Crystal & Symmetry & Theory & Result \\
\hline
MnPtGa & No. 187 & r2SCAN meta-GGA & first-neighbor distance r(Pt–Ga) 2.48 Å; shortest Mn–Mn distance 2.86 Å \\
In2CrTiF8 & No. 2 & r2SCAN+U+rVV10 & incompressibility 42 GPa \\
Pb(NH3)2F2 & No. 12 & HSE06 hybrid DFT & calculated direct gap E_g^dir 4.78 eV; calculated electronic band gap E_g with SOC included 4.03 eV; calculated lowest direct energy gap with spin–orbit effects 4.50 eV \\
Cu2MoTe4 & No. 121 & r2SCAN+rVV10 & first-neighbor distance r(Cu–Te) 2.56 Å; first-neighbor distance r(Mo–Te) 2.57 Å \\
Fe8Si & No. 139 & r2SCAN meta-GGA & ρλ along the worst axis 10.6 ×10⁻¹⁶ Ω m²; charge-current spin polarization P_j 55 % \\
Sc5Al3 & P4/mmm & r2SCAN meta-GGA & mean atomic volume 20.8 Å³/atom \\
K5AgBr6 & No. 12 & HSE06 hybrid DFT & calculated direct gap E_g^dir 4.48 eV; calculated electronic band gap E_g with SOC included 4.38 eV \\
NaBaP & No. 189 & r2SCAN with spin–orbit coupling & bandgap (r2SCAN, SOC included) 1.24 eV \\
hcp Zn & - & r2SCAN meta-GGA & perceptual lightness L* 91; colour parameter a* 0.00; CIE b* -5; CIELAB chroma 5 \\
Pt2MnGa & P4/mmm & r2SCAN meta-GGA & electric field gradient V_zz at Mn -3.95 ×10²¹ V/m²; asymmetry parameter η of the Mn EFG tensor 0.00; absolute value of the nuclear quadrupole coupling constant of manganese 31.6 MHz; position of the highest-frequency peak in the manganese NQR spectrum 9.47 MHz; electric field gradient V_zz at Ga -0.38 ×10²¹ V/m²; asymmetry parameter η of the Ga EFG tensor 0.00 \\
RhRuO4 & No. 109 & r2SCAN meta-GGA & reflectance (λ = 450 nm) 27 %; reflectance (λ = 550 nm) 29 %; reflectance (λ = 633 nm) 37 %; reflectance (λ = 650 nm) 38 % \\
AgInAl4Te8 & No. 5 & r2SCAN+rVV10 & electron effective mass at 2° from the normal to the bc plane 0.21 mₑ; effective electron mass at 2° to the c direction 0.26 mₑ; electron effective mass along b 0.33 mₑ \\
Ca2Cu3AgGa4 & P-4m2 & r2SCAN meta-GGA & E_f -0.32 eV atom⁻¹ \\
Sc2ZrNi9 & No. 166 & r2SCAN meta-GGA & E_f -0.41 eV atom⁻¹ \\
CaLa2CoO6 & No. 14 & r2SCAN+U & incompressibility 146 GPa \\
ScIr3 & No. 139 & r2SCAN meta-GGA & average Bader volume of Sc 8.7 Å3; average Bader volume of Ir 17.2 Å3 \\